| formula | symmetry | case | theory | cell volume per atom [Å^3/atom] |
|---|---|---|---|---|
| LaPdSi2 | Cmcm | +1.5% biaxial strain in the (001) plane | DFT (PBEsol) | 19 |